DFT results

Task: estimate the DFT-HSE06 result for a pair made of Ta incorporated on the Hf sublattice and interstitial H (Ta_Hf–H_i) in monoclinic hafnium dioxide (charge -1, spin 1/2, about C1 symmetry, nucleus: Hf with 7 O at 2.07 to 2.25 Å, 3.49 Å from the atom with the most spin) (remark: hardly checked against measurements for such a metal; the isotropic part lacks core polarization).
Answer: isotropic ¹⁷⁷Hf hyperfine coupling a 8.63 MHz and axial ¹⁷⁷Hf hyperfine coupling b (A∥ = a + 2b) 0.22 MHz